First-principles data

MnFeCoNi in Pmm2, orthorhombic, +1.6% biaxial strain in the (001) plane; PBEsol; density of states within about 0.2 eV of the Fermi level: 1.251 states/eV per atom; mean Fermi velocity: 2.224 10⁵ m/s; spin polarisation near the Fermi level: 31.64 %; largest spin moment on one atom: 2.175 μB; mean in-plane stress, positive in tension: 8.383 GPa
SrTiN₂ in P6̄m2, hexagonal; PBE; density of states within about 0.2 eV of the Fermi level: 0.219 states/eV per atom; mean Fermi velocity: 2.248 10⁵ m/s
Sn3C5 in P-43m; PBEsol (remark: doubtful); density of states within about 0.2 eV of the Fermi level: 0.133 states/eV per atom
Cu₂CdSnO₄ in P3̄m1, trigonal, -0.8% biaxial strain in the (11-20) plane; PBE (remark: doubtful: the average over energy may be far from the value at the Fermi level itself, and can even change the other way); density of states within about 0.2 eV of the Fermi level: 0.586 states/eV per atom
CaLaNi2O6 in Fm-3m; PBE+U (remark: doubtful); density of states within about 0.2 eV of the Fermi level: 0.327 states/eV per atom; spin polarisation near the Fermi level: 86.15 %
HgSb₃ in Pm3̄m, cubic, on the lattice of HgBi3; PBE+SOC; density of states within about 0.2 eV of the Fermi level: 0.781 states/eV per atom
Hf3CN2 in Immm; PBEsol; density of states within about 0.2 eV of the Fermi level: 0.263 states/eV per atom
HfZrTiN₃ in I4mm, tetragonal, +2.25% biaxial strain in the (100) plane; PBE; density of states within about 0.2 eV of the Fermi level: 0.350 states/eV per atom
RhRu₂Al₆ in C2/m, monoclinic, at 15 GPa; PBE (remark: doubtful); density of states within about 0.2 eV of the Fermi level: 0.309 states/eV per atom
Ni₄AuCuSn₂ in R3̄m, rhombohedral, +4.5% biaxial strain in the (0001) plane, other dimensions held; PBE; density of states within about 0.2 eV of the Fermi level: 0.664 states/eV per atom; energy relative to the unstrained cell: 54.80 meV/atom; mean in-plane stress, positive in tension: 11.69 GPa
Zr₂NbVSi₄ in Pmmm, orthorhombic; PBE; density of states within about 0.2 eV of the Fermi level: 0.625 states/eV per atom
1T-TiSe₂, -0.75% biaxial strain in the (0001) plane; PBE+D2; density of states within about 0.2 eV of the Fermi level: 0.316 states/eV per atom; mean Fermi velocity: 4.361 10⁵ m/s
SbTaBi₂Br₂ in P6̄m2, hexagonal; optB88-vdW; density of states within about 0.2 eV of the Fermi level: 0.508 states/eV per atom
KMgNdHg in F-43m; PBEsol; density of states within about 0.2 eV of the Fermi level: 2.432 states/eV per atom; mean Fermi velocity: 1.386 10⁵ m/s; spin polarisation near the Fermi level: 60.57 %; largest spin moment on one atom: 3.344 μB
Hg₂Sn₂S₃Te in Pmmm, orthorhombic; BLYP; density of states within about 0.2 eV of the Fermi level: 0.276 states/eV per atom
simple cubic BaBiO₃; r2SCAN; density of states within about 0.2 eV of the Fermi level: 0.153 states/eV per atom
WMo in Cmmm, +0.75% biaxial strain in the (010) plane; PBE; density of states within about 0.2 eV of the Fermi level: 0.543 states/eV per atom; mean Fermi velocity: 7.584 10⁵ m/s; mean in-plane stress, positive in tension: 3.405 GPa
InGaSb2 in R-3m; PBE; density of states within about 0.2 eV of the Fermi level: 0.603 states/eV per atom; mean Fermi velocity: 8.760 10⁵ m/s
hcp Ru in P63/mmc; TPSS; density of states within about 0.2 eV of the Fermi level: 0.817 states/eV per atom; mean Fermi velocity: 6.435 10⁵ m/s
TiV₂NbSi₄ in Pmm2, orthorhombic; WC; density of states within about 0.2 eV of the Fermi level: 0.566 states/eV per atom
SrAg₂ZrSn₂ in R3m, rhombohedral, +0.8% biaxial strain in the (0001) plane; TPSS; density of states within about 0.2 eV of the Fermi level: 0.210 states/eV per atom
YZrPt₄ in F4̄3m, cubic; PBEsol; density of states within about 0.2 eV of the Fermi level: 0.606 states/eV per atom
IrCo₃Si₄ in Pm, monoclinic; PBEsol; density of states within about 0.2 eV of the Fermi level: 0.429 states/eV per atom; spin polarisation near the Fermi level: -18.43 %; largest spin moment on one atom: 0.268 μB
CrSSe in P2/m, monoclinic; LDA (VWN) (remark: doubtful); density of states within about 0.2 eV of the Fermi level: 0.586 states/eV per atom